First-principles data

With r2SCAN, we obtain for hafnium zirconate [Pc, No. 7] a mean distance from Hf to its 7 nearest neighbours of 2.148 Å and a mean distance from Zr to its 7 nearest neighbours of 2.160 Å.